Computed values

PET-OMat-S (machine-learned potential) gives Ga substituting for Cd (site 6 of 7) in MgCd7SSe7 (space group P3m1) (1 in 21) a substitution energy of 0.55 eV.

MS-PBEl predicts that Pd4Se2Te3S3 (space group P1, no. 1) (remark: doubtful: it includes the strain energy of another functional's geometry) has an E_form of -0.16 eV atom⁻¹.

r2SCAN+SOC gives tin-site germanium in Sr3In2Sn2 (space group Immm, no. 71) (1/10 substitution) a DOS within ~0.4 eV of EF of 0.307 states/eV per atom.

PET-OMAD-S (machine-learned potential) gives Ga2AlB2As5 (space group R3m, no. 160) (remark: without LO-TO splitting) a highest-frequency Γ mode without LO–TO splitting of 642 1/cm.

hybrid DFT (HSE06) gives pyrite-type PdN2 (space group Pa-3) a calculated largest energy gap near the Fermi level of 0.907 eV and a calculated electronic gap between occupied and empty levels of 0.907 eV.

hybrid DFT (HSE06) predicts that a neutral N vacancy (next to 3 Hf and 3 In) in Sc2InHf2N5 (space group C2/m) (30-atom cell, from the pure elements) (remark: doubtful: it includes the strain energy of another functional's geometry) has a defect formation energy of 2.16 eV.

PET-MAD-S 1.6 (machine-learned potential) gives the (101) surface of Cd2GeSe4 (space group I-42m) (15.7 Å film) a surface energy γ of 0.28 J/m2.

hybrid DFT (HSE06) predicts that the neutral boron interstitial in pašavaite (Pd3Pb2Te2) (calculated in a cell of 28 atoms) has a DOS within ~0.4 eV of EF of 0.264 states/eV per atom.

DFT (PBEsol) predicts that FeAl3Si2 (space group I4cm, no. 108) has a DOS within ~0.4 eV of EF of 0.246 states/eV per atom.

DD-r2SCANH predicts that a neutral native tin interstitial in Mg3Ga2SnO8 (space group Cm, no. 8) (calculated in a cell of 28 atoms) has a calculated largest energy gap near the Fermi level of 2.614 eV and a calculated electronic gap between occupied and empty levels of 2.614 eV.

HSE03 predicts that BaZnSn (space group P63/mmc, no. 194) has a DOS within ~0.4 eV of EF of 0.230 states/eV per atom.

DFT (LDA) predicts that neutral mercury on the nickel site in NiHg4 (space group Im-3m, no. 229) (calculated in a cell of 25 atoms) has a DOS within ~0.4 eV of EF of 0.302 states/eV per atom.

r2SCAN+D3(BJ) predicts that a neutral missing selenium atom (site 1 of 2) in Pt2S2SeTe (space group Cm, no. 8) (calculated in a cell of 36 atoms) has a DOS within ~0.4 eV of EF of 0.232 states/eV per atom.

TM predicts that K2PtCl6-type K2RuBr6 has a DOS within ~0.4 eV of EF of 0.424 states/eV per atom, a spin polarization ratio near the Fermi energy of -93.24 % and a largest local spin magnetic moment μ_spin of 1.403 μB.

BLYP predicts that tantalum-site hafnium (site 2 of 2) in LaLuTa2O8 (space group P2, no. 3) (1/4 substitution) has a net spin magnetic moment per cell of 0.958 μB and a largest local spin magnetic moment μ_spin of 0.298 μB.

SevenNet-0 (machine-learned potential) gives BaCoSi2 (space group Pmmn, no. 59) a min. optical phonon freq. at Γ (imag. as negative) of 59.98 1/cm.

DFT (r2SCAN) predicts that CdSnTe2 (space group P4/mmm, no. 123) has a DOS within ~0.4 eV of EF of 0.213 states/eV per atom, a G_VRH of 24.34 GPa, a Young's modulus (Voigt–Reuss–Hill average) of 62.60 GPa, a Poisson's ratio νH in the Hill approximation of 0.286, a longitudinal sound velocity vl (polycrystalline) of 3.474 km s⁻¹ and a transverse elastic wave velocity in the polycrystal of 1.902 km s⁻¹.

optPBE-vdW predicts that V4Co5RhPt2 (space group Cm, no. 8) has a volume per atom of 12.5 Å³ per atom.

HISS gives In2Ga2SSe3 (space group P3m1, no. 156) a calculated largest energy gap near the Fermi level of 1.837 eV and a calculated electronic gap between occupied and empty levels of 1.837 eV.

vdW-DF2 predicts that nickel-site copper in barium nickelate (space group P63mc, no. 186) (1/6 substitution) has a calculated largest energy gap near the Fermi level of 0.599 eV and a calculated electronic gap between occupied and empty levels of 0.000 eV.

DFT (PBEsol) predicts that Ta5C2N3 (space group Cm, no. 8) has a DOS within ~0.4 eV of EF of 0.451 states/eV per atom.

DFT (PBEsol) gives the (001) face of Zr3CoGe2 (space group Pnma, no. 62) (15.6 Å slab) a workfunction of 4.07 eV.

HSEsol predicts that a two-dimensional structure of MnAsS4 (space group C2/m, no. 12) (2L) has a workfunction of 5.74 eV.

DFT (PBEsol) predicts that YNbIr2Sb2 (space group Pmn21, no. 31) has an E_form of -0.75 eV atom⁻¹.